BaCuC2O6 (space group P-1)
functional: r²SCAN
formation energy per atom: -1.79 eV per atom

Mn4Sb3Te (space group P-6m2)
functional: r²SCAN
formation energy per atom: -0.28 eV per atom

potassium gallium chloride KGaCl4 (space group Pnma)
functional: r2SCAN+rVV10
formation energy per atom: -1.78 eV per atom

Ta-Ru-In compound Ta4Ru5In (space group P4/mmm)
functional: r²SCAN
formation energy per atom: -0.37 eV per atom